Simulation summary

Calculations on a free-standing (100) nanosheet of β-Ga2O3 (C2/m) containing 6 layers of cations (hkl for a, b, c = 12.2, 3.0, 5.8 Å, (2×1) lateral supercell, no adsorbates, 2 Mg_Ga and 1 V_O in each 35 Å² surface cell, dopants in the first subsurface cation layer) with one-shot HSE06 on r2SCAN+rVV10 orbitals and geometries (remark: the same calculation in r2SCAN+rVV10 missed its lab check) yield an E_seg (vs. film center, < 0 favorable) of -0.116 eV per Mg.
With r2SCAN+rVV10, we obtain for a free-standing HfO2 slab (parent phase: polar orthorhombic Pca21, orientation: (001), cation layers: 6) (polar along c, 1×2 in-plane supercell, 2 ion pairs adsorbed (OH⁻ on the positive side, H⁺ on the negative side), 1 substitutional magnesium on hafnium sites and 1 oxygen vacancy per 52 Å² supercell, dopants in the cation plane nearest the positive polar surface) (remark: this method missed its lab check; the doped film is only metastable with the dopants in the middle; includes a lasting rearrangement of the host with the dopants in the middle; includes a rearrangement of a face with the dopants in the middle) an E_seg (vs. film center, < 0 favorable) of -0.189 eV per Mg.